Calculated properties

With PET-OMat-S (machine-learned potential), we obtain for MnCr3Ga4 intermetallic (P4/mmm) a lowest zone-centre optic mode frequency (negative when imaginary) of 83.61 1/cm.
Calculations on MgCoPd2B (P4/mmm) with DFT (PBEsol) yield a lowest zone-centre optic mode frequency (negative when imaginary) of 34.39 1/cm.
With PET-OMAD-S (machine-learned potential), we obtain for the cesium calcium zinc sulfide Cs2CaZn2S4 (C2/m) a lowest zone-centre optic mode frequency (negative when imaginary) of 29.27 1/cm.
Calculations on the lutetium zirconium silicide LuZrSi2 (Amm2) with DFT (PBEsol) yield a lowest zone-centre optic mode frequency (negative when imaginary) of 136.9 1/cm.
Calculations on F6 Li1 Sb1 (Fm-3m) with SevenNet-l3i5 (machine-learned potential) yield a lowest zone-centre optic mode frequency (negative when imaginary) of -41.93 1/cm.
Calculations on Ta2W3Ga intermetallic (Cmmm) with PET-OMAD-S (machine-learned potential) yield a lowest zone-centre optic mode frequency (negative when imaginary) of 50.32 1/cm.
With DFT (PBEsol), we obtain for the titanium selenide TiSe (P63/mmc) (constrained to the TiPo lattice) a lowest zone-centre optic mode frequency (negative when imaginary) of -67.24 1/cm.
With HSE06 hybrid DFT, we obtain for SrZn2Au2Al2 intermetallic (R-3m) a lowest zone-centre optic mode frequency (negative when imaginary) of 30.99 1/cm.
With PET-OMat-S (machine-learned potential), we obtain for the potassium lanthanum rhenium nitride K2LaReN4 (I-4) (remark: doubtful: it relaxed to a cell whose proportions differ from the given one's by over 8%) a lowest zone-centre optic mode frequency (negative when imaginary) of 64.69 1/cm.
Calculations on Cd3 S6 Se2 Zn5 (P3m1) with PET-MAD-S 1.6 (machine-learned potential) yield a lowest zone-centre optic mode frequency (negative when imaginary) of 21.17 1/cm.
With PET-OMat-S (machine-learned potential), we obtain for Sr2AuP (R3m) a lowest zone-centre optic mode frequency (negative when imaginary) of 52.20 1/cm.
With DFT (PBEsol), we obtain for Al6 N5 Sb1 (R3) a lowest zone-centre optic mode frequency (negative when imaginary) of 124.4 1/cm.